amorphous Ga-Zn oxide (Ga:Zn = 1:2), O atom (neighbours Ga at 1.81 Å (which has 3 O), Ga at 1.85 Å (4 O), Zn at 1.92 Å (3 O); 2.54 Å from the defect) at an O vacancy (charge 0; the missing O was bonded to 3 Ga and 1 Zn; nearest metals Ga at 1.6 Å, Ga at 1.7 Å, Ga at 2.1 Å, Zn at 2.4 Å and Ga at 3.1 Å) | LAK on r²SCAN geometries (remark: such values missed their lab check; a learned potential made the glass) | nuclear quadrupole coupling constant C_Q of ¹⁷O 5.61 MHz | electric field gradient asymmetry parameter 0.24
wurtzite AlN, Li_Al-Y_Al pair, charge -2, atom: N with 2 Al at 1.78 Å, 1 Li at 2.03 Å and 1 Y at 2.08 Å, 2.0 Å from the defect | HSE06 ΔSCF on r²SCAN geometries (remark: such values missed their lab check) | ΔEB(N 1s) relative to the perfect crystal -2.65 eV
amorphous Ga-Zn-O with Ga:Zn = 1:5, O atom (neighbours Zn at 1.94 Å (which has 4 O), Zn at 1.97 Å (4 O), Zn at 1.98 Å (4 O), Zn at 2.05 Å (3 O); 2.85 Å from the defect) at an O vacancy (charge 0; the missing O was bonded to 4 Zn; nearest metals Zn at 1.3 Å, Zn at 1.7 Å, Zn at 1.8 Å, Zn at 2.9 Å and Zn at 3.5 Å) | LAK ΔSCF on r²SCAN geometries (remark: not checked against measurements; a learned potential made the glass) | oxygen 1s core-level binding energy minus its mean value in the film without defects -0.45 eV
amorphous In-Ga oxide (In:Ga = 1:2), H atom (neighbours Ga at 1.75 Å (which has 4 O), In at 1.98 Å (5 O); nearest O at 2.52 and 2.54 Å) at an O vacancy holding two H (charge +2; as one H on metal and a hydroxyl; the missing O was bonded to 1 In and 2 Ga; nearest metals Ga at 1.9 Å, In at 2.2 Å, Ga at 2.5 Å, Ga at 2.8 Å and Ga at 3.6 Å) | LAK on r²SCAN geometries (remark: such values missed their lab check, which had only other elements; a learned potential made the glass) | ²H C_Q 0.053 MHz | electric field gradient asymmetry parameter 0.26
rock-salt MgO, F_O-H_i pair, charge +1, spin 1/2, about C3v symmetry, nucleus: O with 1 H at 1.92 Å and 6 Mg at 2.08 to 2.16 Å, 1.92 Å from the atom with the most spin, mean of 3 alike | r²SCAN on HSE06 geometries (remark: this charge is never the stable one) | quadrupolar coupling constant χ of oxygen-17 -1.06 MHz | net unpaired spin inside the atomic Voronoi polyhedron 0.134 electrons
gas-phase dissociative electron attachment e⁻ + LaCl3(NMe3) → LaCl2(NMe3) + Cl⁻ | PBE0-D3(BJ)//ωB97X-D3(BJ) (remark: not checked against measurements) | thermodynamic threshold (T = 0 K) 2.06 eV
the gas-phase oxygen transfer CuI + N2O → CuOI + N2 | r²SCAN-D4//ωB97X-D3(BJ) (remark: the same calculation in ωB97M-V missed its lab check on activation energies; a far lower saddle may exist) | enthalpy of the activated complex at 298 K relative to the separated-reactant asymptote (triplet route, elementary step 2 of 2) 90.8 kJ/mol
Ge(100)-p(2×2) (clean, buckled dimers), C atom (in C2H5; bonded to 2 H and C, and to Ge of the surface) of reacted GaEt3 (split into C4H10Ga (on Ge) and C2H5 (on Ge)), coverage 0.78 per nm² | PBEsol ΔSCF on r²SCAN+rVV10 geometries (remark: not checked against measurements; other products may be lower) | core-level C 1s binding-energy shift relative to C bonded to 2 H, C and Ga in gaseous GaEt3 -0.83 eV
corundum (Al2O3), Mg_Al-Si_Al pair, charge +1, spin 1/2, about C1 symmetry, nucleus: O with 3 Al at 1.87 to 2.05 Å and 1 Mg at 2.33 Å, with the most spin | hybrid DFT (HSE06) | integrated p spin density inside the atomic PAW sphere 0.582 electrons
Ga at the coincidence interface of Mo(110) with bcc Ta(110), one solute atom per 0.63 nm², matched at 9:8 surface cells, rotated by 19.5°, Ta strained by 1.1% and 1.1% | DFT (r2SCAN) (remark: not checked against measurements; an idealized interface, with no sites tried inside the Ta; an atom of the conductor has entered the other material) | fracture-surface segregation energy of a solute in Mo, from a bulk substitutional site to the Mo fracture surface, negative if bound -1.69 eV
wurtzite Al0.67Sc0.33N with Si on 8.33% of the cation sites and C on 8.33% of the anion sites, stress-free, one quasi-random Al28Sc16Si4C4N44 cell, uniform polarization reversal through the layered hexagonal structure | DFT (PBEsol) (remark: not checked against measurements) | ferroelectric switching barrier 109.8 meV per formula unit | ΔE between final and initial polarization states, E_final − E_initial, with dopants kept on their original sites 43.7 meV per formula unit | Ps along c (ΔP/2) 107.6 μC/cm²
reaction Al(CH3CH(CH2)CH3)2(iPr-amd)* → Al(CH3CH(CH2)CH3)2* + iPr-amd* on Al/Cu-terminated θ-CuAl2(101), iPr-amd: N,N'-diisopropylacetamidinate | rev-vdW-DF2 (remark: this method missed its lab check; the surface itself rearranges) | ETS − EIS, with the adsorbed reactant as initial state 0.43 eV | Ea,app (from the gas-phase reactant) -0.73 eV